Cu2O(100) with bridging OH at an areal density of 5.6/nm², standing in for copper's native oxide, (dimethylamino)trimethylsilane adsorbed, supercell area of 1.43 nm²
functional: HSE06-D3(BJ)//r2SCAN+rVV10
remark: not checked against measurements
molecular adsorption energy (negative if bound): -1.06 eV

a free-standing (001) film of 6 cation layers cut from polar orthorhombic (Pca21) ZrO2, polar axis c, at -1.5% biaxial strain, bare, faces named by its polarization as cut
functional: r2SCAN on r2SCAN+rVV10 geometries
remark: not checked against measurements; the film left that phase as it relaxed, and what it became depends on the search
excess energy per surface area (mean of both faces, relative to the equally strained crystal): 1.470 J/m²
energy relative to the bulk monoclinic (P21/c) phase without strain: 475.1 meV per cation
vacuum level at the polarization's positive face minus that at its negative face: 0.00 eV

the gas-phase dissociative ionization e⁻ + NiCp(allyl) → Ni(allyl)⁺ + Cp + 2 e⁻
functional: PBE0-D3(BJ)//ωB97X-D3(BJ)
remark: not checked against measurements
thermochemical threshold energy at 0 K: 10.50 eV

a 5-layer stack of MoS2 in AbA BcB CaC BcB CaC stacking, sites lettered from the bottom, anions in capitals
functional: rev-vdW-DF2 with spin-orbit coupling
remark: not checked against measurements
conduction band minimum relative to the vacuum above (at 0.56 of the way from Γ to K): -4.643 eV
share of the conduction band minimum on layer 1 from the bottom: 20 %
share of the conduction band minimum on layer 2 from the bottom: 30 %
share of the conduction band minimum on layer 3 from the bottom: 23 %
share of the conduction band minimum on layer 4 from the bottom: 21 %
share of the conduction band minimum on layer 5 from the bottom: 6 %

a-SiO2 (4.1 OH/nm²), reaction [C3H8Si]H* + RuO4 → [C3H8Si]ORuO2(OH)* at a full inhibitor layer of (dimethylamino)trimethylsilane (bound by SiMe3(NMe2) + H* → SiC3H9* + C2H7N; 2.8 per nm²), less one molecule per cell,, 10 Pa gas pressure, 1.45 nm² cell
functional: transition-state theory on HSE06-D3(BJ)//r2SCAN+rVV10
remark: not checked against measurements; one patch of a glass that a learned potential made; the slab has a lower form; with estimated vibrations
Arrhenius activation energy of the reaction from the adsorbed state (250 °C): 1.22 eV
log10 of the rate constant of the reaction from the adsorbed state in s⁻¹ (250 °C): -0.1
log10 of the reverse rate constant in s⁻¹ (250 °C): -8.5
log10 of the reaction probability per collision (250 °C): -11.6

clean W(110) surface, reaction 2 SiC4H11O3* → SiC4H10O3* + C4H10 + SiH2O3* at a full inhibitor layer of butyltrihydroxysilane (bound by Si(nBu)(OH)3 → SiC4H11O3* + ½ H2; 5.4 per nm²), supercell area of 1.48 nm²
functional: r2SCAN+rVV10
remark: other bonds change too
Bader charge of the reacting W atom at the transition state: 0.30 e
Bader charge of the reacting Si atom at the transition state: 2.60 e
Bader charge of the reacting C atom at the transition state: -0.51 e

elementary step CHNH2* → NH2* + CH* on Ir(111) at an F precoverage of 9.7 nm⁻², A = 1.03 nm²
functional: rev-vdW-DF2
remark: not checked against measurements
reaction energy (each species adsorbed separately): 0.36 eV

monoclinic (P21/c) HfO2 with Te on 3.12% of the cation sites, stress-free, one quasi-random Hf31TeO64 cell
functional: DFT-LDA
mean static permittivity (at fixed strain): 18.2
lowest principal static permittivity (at fixed strain): 15.0
middle principal static permittivity (at fixed strain): 19.0
highest principal static permittivity (at fixed strain): 20.5

(-111)-oriented monoclinic HfO2 after surface hydroxylation (2.3 × 10¹⁴ terminal and 2.3 × 10¹⁴ bridging OH groups/cm²), F atom (bonded to C, and to Hf of the surface) of intact adsorbed CF4, surface concentration Γ = 0.76 nm⁻²
functional: HSE06 ΔSCF on r2SCAN+rVV10 geometries
remark: its lab check passed, but had no case like this
core-level F 1s binding energy (from the vacuum level of the adsorbate-free surface, calibrated to one measured line): 694.45 eV

Ge-Si bond oxidation in an aqueous medium with ClO⁻ as the oxidant (SiGe represented by a GeH2(SiH3)-SiH3 cluster), etchant conc. 1 M, single-step oxidation, 3 added explicit H₂O
functional: ωB97M-V/SMD//B3LYP-D4
remark: this method missed its lab check
electronic energy of the reactant complex relative to the separated reactants: -23.9 kJ/mol
electronic energy of the transition state relative to the separated reactants (Ge-O forms, Si-O forms, Ge-Si breaks and O-Cl breaks): -9.8 kJ/mol
electronic energy of the product complex relative to the separated reactants: -445.7 kJ/mol

F-transfer step from adsorbed BF3 to the Mo(110) surface, BF3* → BF2* + F*
functional: rev-vdW-DF2
B-F distance in the transition state (breaking bond): 1.83 Å
magnitude of the transition state's imaginary frequency (rigid slab): 261 cm-1
net Bader charge on the adsorbate in the transition state: -1.02 e
zero-point correction to the forward barrier: -0.04 eV

an isolated pair of neutral Cr and Tl atoms, lowest electronic state found, the interaction energy over the bare nuclei's repulsion
functional: scalar-relativistic r2SCAN
remark: not checked against measurements; lacks spin-orbit coupling, which matters here
screening function (1 Å apart): 0.00648
screening function (1.1 Å apart): 0.00473
screening function (1.2 Å apart): 0.00349
screening function (1.3 Å apart): 0.00253
screening function (1.4 Å apart): 0.00184
screening function (1.5 Å apart): 0.00132

gas-phase reaction HfCpCl3 + cyclo[NHSiH2NHSiH2] → Hf(cyclo[NSiH2NHSiH2])Cl3 + CpH, second reactant: a molecular model of a silazane ring of two Si; surface modeled: silicon nitride
functional: transition-state theory with Eckart tunneling on PW6B95-D3(BJ)//ωB97X-D3(BJ)
remark: not checked against measurements; a structure keeps a stray imaginary mode
log10 of the rate constant in cm³ molecule⁻¹ s⁻¹ (100 °C, high-pressure limit): -31.4
log10 of the rate constant in cm³ molecule⁻¹ s⁻¹ (200 °C, high-pressure limit): -28.2
log10 of the rate constant in cm³ molecule⁻¹ s⁻¹ (300 °C, high-pressure limit): -26.0
log10 of the rate constant in cm³ molecule⁻¹ s⁻¹ (400 °C, high-pressure limit): -24.5

atomic oxygen incorporated interstitially just below the Si-terminated (10-12) facet of NbSi2, oxygen overlayer of 4.9 atoms/nm² (5 per cell), most loosely bound atom at its most stable interstitial site 2.15–4.3 Å deep, others left adsorbed
functional: rev-vdW-DF2
vibrational frequency of O in the fixed host (lowest of three modes): 285 cm⁻¹
vibrational frequency of O in the fixed host (middle of three modes): 330 cm⁻¹
vibrational frequency of O in the fixed host (highest of three modes): 718 cm⁻¹

initially bare RuAl(110), after adsorbing 1.0 Cl per nm², removal of one surface atom as Ru(g), 1.00 nm² cell
functional: RPBE//r2SCAN+rVV10
remark: not checked against measurements; an upper bound; r2SCAN+rVV10's magnetism here may be an artefact
removal energy (at the easiest site found, with any ligands taken from the surface): 6.40 eV

Ru (P6_3/mmc, #194), Pd substituting for Ru at the I1 intrinsic stacking fault on (0001)
functional: PBEsol on r2SCAN geometries
remark: not checked against measurements; the reference site may not be converged
segregation energy (on the site nearest the fault plane, negative if bound): -0.269 eV